amorphous SiO₂ slab bearing 4.1 OH per square nanometer of surface, band of the O-H stretch of hydrogen-bonded OH bonded to Hf and Si (one mode per cell) at the reacting site before the step O-H* + O-HfI3* → (O)2HfI2* + HI (earlier: HfI4 binds at O-H and loses I as HI), A_cell = 1.5 nm²; r2SCAN+rVV10 (remark: not checked against measurements; one small patch, and a learned potential made the glass); infrared intensity (per cell, field normal to the surface): 130 km/mol